PET-OMAD-S (machine-learned potential) predicts that V_Sr^{0} (6-fold site) in In2 P1 Sr8 (space group P-1, #2) (33-atom cell, chemical potentials of the pure elements) has a defect formation energy of 1.13 eV.
r2SCAN predicts that V_Sb^{0} (site 3 of 10) in ordered In0.1Al0.9Sb (space group P1, #1) (40-atom cell, chemical potentials of the pure elements) has a defect formation energy of 3.64 eV.
SevenNet-0 (machine-learned potential) gives B_i^{0} in Hf5 In3 (space group Cmmm, #65) (32-atom supercell, Hf-rich conditions) a defect formation energy of -1.04 eV.
MACE-MPA-0 (machine-learned potential) predicts that v_Ta^{0} (site 4 of 4) in C8 Ta7 V1 (space group P-1, #2) (32-atom cell, chemical potentials of the pure elements) has a defect formation energy of 4.36 eV.
SevenNet-l3i5+D3(BJ) (machine-learned potential) gives Se_S^{0} (next to 1 Mg and 3 Zn) in Mg1 S2 Se2 Zn3 (space group R3m, #160) (32-atom cell, chemical potentials of the pure elements) a defect formation energy of 0.40 eV.
PET-OMat-S (machine-learned potential) gives a neutral Sn-on-Te antisite (site 4 of 4) in SnGe3Te4 (space group Pm) (32-atom cell, from the pure elements) (remark: doubtful: it includes the strain energy of another functional's geometry) a defect formation energy of 1.10 eV.
rMS-RPBEl gives Hg_Na^{0} in Br4 Hg1 Na2 (space group Cmmm, #65) (28-atom cell, chemical potentials of the pure elements) (remark: doubtful: it includes the strain energy of another functional's geometry) a defect formation energy of 3.73 eV.
OFR2 predicts that a neutral Pd-on-Pt antisite (next to 8 Fe and 4 Pt) in Fe5Pt4Pd (space group C2/m) (30-atom cell, from the pure elements) (remark: doubtful: it includes the strain energy of another functional's geometry) has a defect formation energy of 0.32 eV.
PBEsol predicts that Se_Ag^{0} in Ag2 Co1 Se8 Sn3 (space group R-3m, #166) (28-atom cell, chemical potentials of the pure elements) has a defect formation energy of 0.37 eV.
PBEsol predicts that V_Sn^{0} in ordered Si0.5Ge0.25Sn0.25 (space group Pmm2, #25) (32-atom supercell at +1.5% (001) epitaxial strain ({001} in tetragonal indexing), pure-element chemical potentials) has a defect formation energy of 2.68 eV.
r2SCAN gives V_Pt^{0} in Ga2 In1 La1 Pt1 (space group P4/nmm, #129) (30-atom cell, chemical potentials of the pure elements) a defect formation energy of 1.99 eV.
WC gives a neutral N vacancy (3-fold site) in AlB4N5 (space group I-4) (30-atom cell, from the pure elements) (remark: doubtful: it includes the strain energy of another functional's geometry) a defect formation energy of 6.02 eV.